First-principles data

GGA-PBEsol run on V₃Mn (space group Pm3̄n, No. 223) finished: density of states within about 0.4 eV of the Fermi level = 1.103 states/eV per atom
r²SCAN run on Y2PtNi3Si4 (space group P-4m2) finished: density of states within about 0.4 eV of the Fermi level = 0.445 states/eV per atom
GGA-PBEsol run on Al₈P₅Bi₂As (space group Pm, No. 6) finished: formation energy = -0.32 eV/atom
GGA-PBEsol run on IrRh₂In₃ (space group Cmmm, No. 65) finished: density of states within about 0.4 eV of the Fermi level = 0.350 states/eV per atom, shear modulus (Hill average) = 66.57 GPa, Young's modulus (Hill average) = 178.2 GPa, Poisson's ratio (Hill average) = 0.338, longitudinal speed of sound in a polycrystal = 4.650 km/s, transverse speed of sound in a polycrystal = 2.300 km/s